{"formula": "bare WC(0001) with W termination", "case": "reaction Hf(NMe2)4 → Hf(NMe2)3* + NMe2* (Hf(NMe2)4 = tetrakis(dimethylamido)hafnium) at a full inhibitor layer of aniline (bound by aniline → C6H6N* + ½ H2; 3.4 per nm²), 0.88 nm² supercell, gas pressure 10 Pa", "xc": "transition-state theory on r2SCAN+rVV10", "remark": "not checked against measurements; crowded by its periodic images; from a constrained structure, not a true saddle; the layer has a lower form; with estimated vibrations", "log10 of the pre-exponential factor for the reaction from the adsorbed state in s⁻¹ at 250 °C": 8.3, "log10(k/s⁻¹) from the adsorbed state at 250 °C": -54.8}
{"formula": "bare Cu(111) surface", "case": "reaction [C2H3O2]* + MoO2Cl2 → Cl* + [C2H3O2]MoO2Cl* at a full inhibitor layer of acetic acid (bound by AcOH → C2H3O2* + ½ H2; 6.7 per nm²), 1.48 nm² supercell, gas pressure 10 Pa", "xc": "transition-state theory on r2SCAN+rVV10", "remark": "not checked against measurements; from a constrained structure, not a true saddle; the top may be a constrained point on the way into the layer; with estimated vibrations", "log10 of the pre-exponential factor for the reaction from the adsorbed state in s⁻¹ at 400 °C": 12.6}
{"formula": "wurtzite-type CoO(0001) surface with a bridging OH coverage of 5.7 nm⁻² (model of the native oxide of Co)", "case": "reaction [C4H9S]* + Ru(tmm)(CO)3 → [C4H9S]Ru(tmm)(CO)2* + CO (Ru(tmm)(CO)3 = tricarbonyl(trimethylenemethane)ruthenium) at a full inhibitor layer of butanethiol (bound by BuSH + OH* → C4H9S* + H2O; 5.7 per nm²), less one molecule per cell,, 1.40 nm² supercell, gas pressure 10 Pa", "xc": "transition-state theory on r2SCAN+rVV10", "remark": "not checked against measurements; from a constrained structure, not a true saddle; with estimated vibrations", "log10 of the pre-exponential factor for the reaction from the adsorbed state in s⁻¹ at 250 °C": 13.0, "log10(k/s⁻¹) from the adsorbed state at 250 °C": -27.3}
{"formula": "bare NiSi(010), in the setting Pnma, whose b is the shortest axis", "case": "reaction [C6H5N]H* + Ru(EtCp)2 → [C6H5N]Ru(EtCp)* + EtCpH (Ru(EtCp)2 = bis(ethylcyclopentadienyl)ruthenium) at a full inhibitor layer of aniline (bound by aniline → C6H6N* + H*; 2.7 per nm²), 1.13 nm² cell, gas at 10 Pa", "xc": "transition-state theory on r2SCAN+rVV10", "remark": "not checked against measurements; from a constrained structure, not a true saddle; other bonds change too; the slab has a lower form; with estimated vibrations", "log10 of the pre-exponential factor for the reaction from the adsorbed state in s⁻¹ at 250 °C": 13.0, "log10(k/s⁻¹) from the adsorbed state at 250 °C": -23.3}
{"formula": "β-Si3N4(0001) with 6.0 OH and 6.0 NH per nm², carrying the product of O-H* + Ru(PhEt)(Et-chd) → O-Ru(PhEt)(Et-chd·H)*", "case": "reaction Ru(PhEt)(Et-chd·H)* + H2 → Ru(Et-chd·H)(H2)* + PhEt (with further changes of bonds), 1.50 nm² supercell, gas pressure 10 Pa", "xc": "transition-state theory on r2SCAN+rVV10", "remark": "not checked against measurements; a lower path may exist; from a constrained structure, not a true saddle; the ligand could probably leave far faster unaided; the slab has a lower form; with estimated vibrations", "log10 of the pre-exponential factor for the reaction from the adsorbed state in s⁻¹ at 250 °C": 10.7, "log10(k/s⁻¹) from the adsorbed state at 250 °C": 0.1}
{"formula": "amorphous Al2O3 with 7.2 OH per nm²", "case": "reaction O-[C8H11O2Si]* + MoO2Cl2 → O-MoOCl2(O[C8H11O2Si])* at a full inhibitor layer of trimethoxy(phenyl)silane (bound by SiPh(OMe)3 + H* → SiC8H11O2* + CH4O; 1.8 per nm²), 1.11 nm² cell, gas at 10 Pa", "xc": "transition-state theory on r2SCAN+rVV10", "remark": "not checked against measurements; a higher saddle may lie on the way; an unconfirmed saddle; one patch of a glass that a learned potential made; the slab has a lower form; with estimated vibrations", "log10 of the pre-exponential factor for the reaction from the adsorbed state in s⁻¹ at 400 °C": 13.2, "log10(k/s⁻¹) from the adsorbed state at 400 °C": 10.6}
{"formula": "bare Mo(110) surface", "case": "reaction MoF6 → MoF4* + F* + F* at a full inhibitor layer of ethanol (bound by EtOH → C2H5O* + ½ H2; 5.9 per nm²), less one molecule per cell,, 1.54 nm² supercell, gas pressure 10 Pa", "xc": "transition-state theory on r2SCAN+rVV10", "remark": "not checked against measurements; the inhibitors move aside, over an unknown barrier; the reference layer relaxed to a lower form; with estimated vibrations", "log10 of the pre-exponential factor for the reaction from the adsorbed state in s⁻¹ at 400 °C": 13.2, "log10(k/s⁻¹) from the adsorbed state at 400 °C": 6.7}
{"formula": "bare W(110) surface", "case": "reaction [C6H5N]H* + HfCp(NMe2)3 → [C6H5N]Hf(C5H5)(NMe2)2* + HNMe2 (HfCp(NMe2)3 = (cyclopentadienyl)tris(dimethylamido)hafnium) at a full inhibitor layer of aniline (bound by aniline → C6H6N* + ½ H2; 2.7 per nm²), 1.48 nm² supercell, gas pressure 10 Pa", "xc": "transition-state theory on r2SCAN+rVV10", "remark": "not checked against measurements; with estimated vibrations", "log10 of the pre-exponential factor for the reaction from the adsorbed state in s⁻¹ at 250 °C": 8.2, "log10(k/s⁻¹) from the adsorbed state at 250 °C": -6.5}
{"formula": "a-HfO2 at 6.7 OH nm⁻² with surface-bound O-Co(C5H5)* from the CoCp2 + O-H* ligand-exchange step with cyclopentadiene elimination", "case": "reaction Co(C5H5)* + H2 → CoH(C5H5)* + H* (with that H on an atom that held the fragment), 1.19 nm² supercell, gas pressure 10 Pa", "xc": "transition-state theory on r2SCAN+rVV10", "remark": "not checked against measurements; one patch of a glass that a learned potential made; the precursor's own reaction is doubtful; the reference surface relaxed to a lower form; with estimated vibrations", "log10 of the pre-exponential factor for the reaction from the adsorbed state in s⁻¹ at 250 °C": 9.9, "log10(k/s⁻¹) from the adsorbed state at 250 °C": 3.2}
{"formula": "bare Ru(0001) surface", "case": "reaction HfCp2Me2 → Hf(C5H5)Me2* + C5H5* (HfCp2Me2 = bis(cyclopentadienyl)dimethylhafnium) at a full inhibitor layer of bis(dimethylamino)dimethylsilane (bound by SiMe2(NMe2)2 → SiC6H17N2* + ½ H2; 1.9 per nm²), less one molecule per cell,, 1.57 nm² supercell, gas pressure 10 Pa", "xc": "transition-state theory on r2SCAN+rVV10", "remark": "not checked against measurements; an unconfirmed saddle; with estimated vibrations", "log10 of the pre-exponential factor for the reaction from the adsorbed state in s⁻¹ at 250 °C": 13.1, "log10(k/s⁻¹) from the adsorbed state at 250 °C": 3.2}
{"formula": "amorphous Si2N2O (1.7 NH2/nm², 3.4 OH/nm², 3.4 NH/nm²)", "case": "reaction O-[C3H9Si]* + Hf(NMe2)4 → O-Hf(NMe2)3* + [C3H9Si]NMe2 (Hf(NMe2)4 = tetrakis(dimethylamido)hafnium) at a full inhibitor layer of (dimethylamino)trimethylsilane (bound by SiMe3(NMe2) + H* → SiC3H9* + C2H7N; 2.5 per nm²), less one molecule per cell,, 1.18 nm² supercell, gas pressure 10 Pa", "xc": "transition-state theory on r2SCAN+rVV10", "remark": "not checked against measurements; from a constrained structure, not a true saddle; its edge-sharing tetrahedra may be unusually reactive; one patch of a glass that a learned potential made; the slab has a lower form; with estimated vibrations", "log10 of the pre-exponential factor for the reaction from the adsorbed state in s⁻¹ at 250 °C": 8.5, "log10(k/s⁻¹) from the adsorbed state at 250 °C": -15.1}
{"formula": "TiN (100), bare", "case": "reaction [C8H17O3P]H* + Ru(EtCp)2 → [C8H17O3P]Ru(EtCp)* + EtCpH (Ru(EtCp)2 = bis(ethylcyclopentadienyl)ruthenium) at a full inhibitor layer of octylphosphonic acid (bound by OctPO3H2 → PC8H18O3* + ½ H2; 5.0 per nm²), 1.78 nm² supercell, gas pressure 10 Pa", "xc": "transition-state theory on r2SCAN+rVV10", "remark": "not checked against measurements; from a constrained structure, not a true saddle; its electronic state is in doubt; with estimated vibrations", "log10 of the pre-exponential factor for the reaction from the adsorbed state in s⁻¹ at 250 °C": 13.5, "log10(k/s⁻¹) from the adsorbed state at 250 °C": -64.8}
{"formula": "SiC (4H polytype, (0001) surface, one H bound to each top Si)", "case": "reaction Si-H* + MoF6 → Si-MoF5* + HF, 0.98 nm² supercell, gas pressure 10 Pa", "xc": "transition-state theory on r2SCAN+rVV10", "remark": "this method missed its lab check on sticking probabilities; an electron probably moves on adsorption; its electronic state is in doubt; on the hexagonally stacked one of this polytype's two terraces; with estimated vibrations", "log10 of the pre-exponential factor for the reaction from the adsorbed state in s⁻¹ at 250 °C": 11.2, "log10(k/s⁻¹) from the adsorbed state at 250 °C": -12.0}
{"formula": "OH-covered Cu2O(100) (5.6 bridging OH per nm²), a model for native Cu oxide", "case": "reaction O-[C6H11]* + Ru(EtCp)2 → O-Ru(EtCp)* + [C6H11]EtCp (Ru(EtCp)2 = bis(ethylcyclopentadienyl)ruthenium) at a full inhibitor layer of 3-hexyne (bound by hexyne + H* → C6H11*; 2.8 per nm²), less one molecule per cell,, 1.43 nm² supercell, gas pressure 10 Pa", "xc": "transition-state theory on r2SCAN+rVV10", "remark": "not checked against measurements; from a constrained structure, not a true saddle; with estimated vibrations", "log10 of the pre-exponential factor for the reaction from the adsorbed state in s⁻¹ at 250 °C": 13.5, "log10(k/s⁻¹) from the adsorbed state at 250 °C": -23.3}
{"formula": "methylated a-SiO2 representing SiOCH, with surface densities of 2.8 nm⁻² for Si-CH3 and 1.4 nm⁻² for OH", "case": "reaction O-H* + Ir(MeCp)(chd) → O-Ir(MeCp)(chd·H)* (Ir(MeCp)(chd) = (1,3-cyclohexadiene)(methylcyclopentadienyl)iridium) at a full inhibitor layer of (dimethylamino)trimethylsilane (bound by SiMe3(NMe2) + H* → SiC3H9* + C2H7N; 0.7 per nm²), 1.45 nm² supercell, gas pressure 10 Pa", "xc": "transition-state theory on r2SCAN+rVV10", "remark": "not checked against measurements; one patch of a glass that a learned potential made; the slab may have a lower form; with estimated vibrations", "log10 of the pre-exponential factor for the reaction from the adsorbed state in s⁻¹ at 250 °C": 11.9, "log10(k/s⁻¹) from the adsorbed state at 250 °C": -6.9}
{"formula": "bare Pt(111) surface", "case": "reaction HfCp(NMe2)3 → Hf(NMe2)3* + C5H5* (HfCp(NMe2)3 = (cyclopentadienyl)tris(dimethylamido)hafnium), 1.07 nm² supercell, gas pressure 10 Pa", "xc": "transition-state theory on r2SCAN+rVV10", "remark": "this method missed its lab check on sticking probabilities; a lower path may exist; crowded by its periodic images; its electronic state is in doubt; with estimated vibrations", "log10 of the pre-exponential factor for the reaction from the adsorbed state in s⁻¹ at 250 °C": 14.1, "log10(k/s⁻¹) from the adsorbed state at 250 °C": 1.7}
{"formula": "hexagonal La2O3(0001) surface with a hydroxyl density of 10.0 OH/nm²", "case": "reaction [C6H6N]* + MoCl5 → Cl* + [C6H6N]MoCl4 at a full inhibitor layer of aniline (bound by aniline + OH* → C6H6N* + H2O; 3.3 per nm²), less one molecule per cell,, 1.20 nm² supercell, gas pressure 10 Pa", "xc": "transition-state theory on r2SCAN+rVV10", "remark": "not checked against measurements; the adsorbed precursor is ionized, so this holds only at about one per cell; the slab has a lower form; the surface has many forms, and lower ones may exist; with estimated vibrations", "log10 of the pre-exponential factor for the reaction from the adsorbed state in s⁻¹ at 400 °C": 11.2, "log10(k/s⁻¹) from the adsorbed state at 400 °C": 9.4}
{"formula": "disordered RuO2 on Ru(0001) with an OH density of 3.8 nm⁻² (ruthenium native-oxide model)", "case": "reaction O-H* + Hf(NMe2)4 → O-Hf(NMe2)3* + HNMe2 (Hf(NMe2)4 = tetrakis(dimethylamido)hafnium) at a full inhibitor layer of acetylacetone (enol) (bound by Hacac + OH* → C5H7O2* + H2O; 2.5 per nm²), less one molecule per cell,, 1.57 nm² supercell, gas pressure 10 Pa", "xc": "transition-state theory on r2SCAN+rVV10", "remark": "not checked against measurements; an unconfirmed saddle; one patch of a glass that a learned potential made; other bonds change too; with estimated vibrations", "log10 of the pre-exponential factor for the reaction from the adsorbed state in s⁻¹ at 250 °C": 10.0, "log10(k/s⁻¹) from the adsorbed state at 250 °C": 10.8, "log10 of the reverse rate constant in s⁻¹ at 250 °C": 0.3, "log10 of the fraction of impinging molecules that react at 250 °C": 0.0}
{"formula": "H-passivated Si(100)-2×1 with each dimer atom bonded to one H", "case": "reaction MoO2Cl2 → MoOCl2* + O*, 1.18 nm² supercell, gas pressure 10 Pa", "xc": "transition-state theory on r2SCAN+rVV10", "remark": "this method missed its lab check on sticking probabilities; a lower, reacted state exists; a spin crossing wasn't calculated; a structure isn't fully relaxed; the path was followed in a higher electronic state; with estimated vibrations", "log10 of the pre-exponential factor for the reaction from the adsorbed state in s⁻¹ at 250 °C": 12.4, "log10(k/s⁻¹) from the adsorbed state at 250 °C": 1.7}
{"formula": "bare Co(0001)", "case": "reaction MoCl5 → MoCl4* + Cl* at a full inhibitor layer of ethanol (bound by EtOH → C2H5O* + ½ H2; 5.4 per nm²), 1.47 nm² cell, gas at 10 Pa", "xc": "transition-state theory on r2SCAN+rVV10", "remark": "not checked against measurements; from a constrained structure, not a true saddle; the adsorbed precursor is ionized, so this holds only at about one per cell; the top may be a constrained point on the way into the layer; with estimated vibrations", "log10 of the pre-exponential factor for the reaction from the adsorbed state in s⁻¹ at 400 °C": 12.2, "log10(k/s⁻¹) from the adsorbed state at 400 °C": 9.4}
{"formula": "unpassivated (111)-oriented CoSi2 with a terminal Si-Co-Si trilayer", "case": "reaction Hf(NMe2)4 → C8H23HfN4* + H* (by C-H scission; Hf(NMe2)4 = tetrakis(dimethylamido)hafnium) at a full inhibitor layer of aniline (bound by aniline → C6H6N* + H*; 3.6 per nm²), less one molecule per cell,, 1.10 nm² supercell, gas pressure 10 Pa", "xc": "transition-state theory on r2SCAN+rVV10", "remark": "not checked against measurements; an unconfirmed saddle; with estimated vibrations", "log10 of the pre-exponential factor for the reaction from the adsorbed state in s⁻¹ at 250 °C": 6.5, "log10(k/s⁻¹) from the adsorbed state at 250 °C": -0.8}
{"formula": "hydroxyl-covered wurtzite ZnO(0001) (bridging OH coverage 5.6 nm⁻²)", "case": "reaction RuCp2 → Ru(C5H5)* + C5H5* (RuCp2 = bis(cyclopentadienyl)ruthenium), 1.08 nm² supercell, gas pressure 10 Pa", "xc": "transition-state theory on r2SCAN+rVV10", "remark": "this method missed its lab check on sticking probabilities; from a constrained structure, not a true saddle; the polar slab has an unscreened field; with estimated vibrations", "log10 of the pre-exponential factor for the reaction from the adsorbed state in s⁻¹ at 250 °C": 11.5, "log10(k/s⁻¹) from the adsorbed state at 250 °C": -2.3}